Computed values

MoW₆Nb [Cmmm] | r2SCAN | mean Bader charge (Nb) 0.82 e | mean Bader charge (W) -0.16 e | mean Bader charge (Mo) 0.12 e
astatine iodide [Cmcm] | r2SCAN+rVV10 | mean Bader charge (At) 0.16 e | mean Bader charge (I) -0.16 e
C9H20Cl2O4Ti [P-1] | r2SCAN+rVV10 | mean Bader charge (Ti) 2.25 e | mean Bader charge (H) 0.06 e | mean Bader charge (C) 0.26 e | mean Bader charge (O) -1.15 e | mean Bader charge (Cl) -0.64 e
NbHfCAs [P3̄m1] | r2SCAN | mean Bader charge (Hf) 1.81 e | mean Bader charge (Nb) 1.52 e | mean Bader charge (C) -2.05 e | mean Bader charge (As) -1.27 e